DFT results

Formula; Space group; Case; Functional; Remark; Result; lab value
Z-phase TaCrN; -; (001)-plane biaxial strain: -0.75%; GGA-PBEsol; -; "DOS within ~0.2 eV of EF 0.341 states/eV per atom; energy relative to the unstrained structure 2.983 meV/atom; average in-plane stress (tensile positive) -6.329 GPa"; -
orthorhombic Cs2 Se3 Ti1; Cmcm, No. 63; (010)-plane biaxial strain: -2%; SG4; -; volume 33.1 Å3/atom; -
monoclinic Mg2 Se3 Sn2 Te1; Cm, No. 8; -; HSE12s; -; theoretical electronic band gap 0.67 eV; -
tetragonal Au1 In3 Ta4; P4/mmm, No. 123; -; HSE; -; theoretical electronic band gap 0.00 eV; -
rhombohedral Al1 As1 Ga1 P1; R3m, No. 160; [0001] axis strained by -3%, remaining dimensions unchanged; DFT-LDA; -; "energy relative to the unstrained structure 10.16 meV/atom; uniaxial tensile stress (negative in compression) -5.134 GPa"; -
ScHfIrAg; F-43m; -; GGA-PBEsol; -; "elastic stiffness constant C44 57.58 GPa; intraband plasma frequency ωp (isotropic average) 4.449 eV; mean ρ0 × λ over crystal directions 10.64 10⁻¹⁶ Ω m²; VRH Poisson's ratio 0.380; polycrystalline P-wave velocity 4.137 km/s; shear sound speed (polycrystalline) 1.819 km/s"; -
GaAl3P3As; Pmm2; -; r²SCAN; without LO-TO splitting; highest phonon wavenumber at q = 0 (without LO–TO splitting) 464 1/cm; -
monoclinic Ca2 O6 Sr1 W1; C2/m, No. 12; -; r²SCAN; -; electron effective mass 1.14 m_e; -
rhombohedral Ga2 Hg1 Se2; R-3m, No. 166; -; PET-OMat-S (machine-learned potential); doubtful: it relaxed to a cell whose proportions differ from the given one's by over 8%; volume 31.0 Å3/atom; -
MgAs2O6; C2/m; -; GGA-PBEsol; doubtful: two programs disagree under PBEsol; theoretical electronic band gap 2.45 eV; -
orthorhombic C1 Ti2; Pbcn, No. 60; -; GGA-PBEsol; -; enthalpy of formation -0.67 eV/atom; -
tetragonal As1 Cu1 S2 Sc2; I-4m2, No. 119; -; N12; -; volume 22.4 Å3/atom; -
tetragonal In2 Ir2 La1; I4/mmm, No. 139; -; r2SCAN+SOC; -; volume 22.2 Å3/atom; -
tetragonal Mg3 O8 Sn3 Zn2; P4mm, No. 99; -; r²SCAN; -; volume 12.8 Å3/atom; -
rhombohedral B2 Cd1 O6 Pb1; R-3, No. 148; (10-10)-plane biaxial strain: +2.4%; r²SCAN; -; volume 11.6 Å3/atom; -
orthorhombic Au2 Cr1 Fe1 Pd8; Fmmm, No. 69; -; HSE; not the ground state; volume 15.4 Å3/atom; -
AlIn3Te4; Pm-3m; -; PET-OMAD-S (machine-learned potential); -; bulk elastic modulus 47 GPa; -
trigonal Al2 C2 Hf3 V1; P3m1, No. 156; -; HSE; doubtful: the average over energy may be far from the value at the Fermi level itself, and can even change the other way; DOS within ~0.2 eV of EF 0.296 states/eV per atom; -
HgS; P42/mnm; -; GGA-PBEsol; -; enthalpy of formation -0.15 eV/atom; HgS (P3121): formation enthalpy = -58.2 kJ/mol (298 K, red form)
monoclinic Ag1 Cd1 Cs1 O2; C2/m, No. 12; -; DFT-LDA; doubtful: it includes the strain energy of another functional's geometry; enthalpy of formation -0.87 eV/atom; -
monoclinic Cd4 Se1 Te5 Zn2; Cm, No. 8; -; PET-MAD-S 1.6 (machine-learned potential); -; bulk elastic modulus 42 GPa; -
MgLuScIn; F-43m; -; r²SCAN; -; "calculated density 6.347 g/cc; mean NN distance 3.125 Å; lattice parameter a 7.216 Å; Lu-site bond length averaged over the 8 nearest neighbours 3.125 Å"; -
Na2CsNbO4; I-42m; -3% biaxial strain in the (001) plane; GGA-PBEsol; -; volume 17.3 Å3/atom; -
WSeCl4; P-1; on the lattice of WSCl4; r2SCAN+D3(BJ); -; "mean NN distance 2.273 Å; average distance from the Se site to the atoms in its nearest-neighbour shell 2.213 Å"; -
TiTa2Ru; Immm; -; r²SCAN; -; enthalpy of formation -0.37 eV/atom; -
monoclinic Pb1 Sn5 Te6; C2/m, No. 12; -; HSE; -; theoretical electronic band gap 0.38 eV; -
rhombohedral Al2 As1 In3 Sb4; R3m, No. 160; (10-10)-plane biaxial strain: -1%; r2SCAN0; -; theoretical electronic band gap 1.15 eV; -
hexagonal Cl1 I3 Ti1; P6_3mc, No. 186; under 1.5 GPa; r2SCAN+D3(BJ); without LO-TO splitting; highest phonon wavenumber at q = 0 (without LO–TO splitting) 463 1/cm; -
B3N2As; I-4m2; at 7.5 GPa; HSE12s; -; theoretical minimum direct band gap 1.904 eV; -
Pd2PtAu; P4/mmm; -; PET-OMat-S (machine-learned potential); -; "elastic stiffness constant C44 56.39 GPa; VRH Poisson's ratio 0.395; polycrystalline P-wave velocity 3.778 km/s; shear sound speed (polycrystalline) 1.571 km/s; θD^el 210.1 K"; -
rhombohedral ordered Sr0.5Ca0.5F; R-3m, No. 166; -; WC; -; DOS within ~0.2 eV of EF 0.246 states/eV per atom; -
tetragonal Al1 H5 K2; P4/mmm, No. 123; -; r²SCAN; -; lowest zone-centre optic mode frequency (negative when imaginary) 103.9 1/cm; -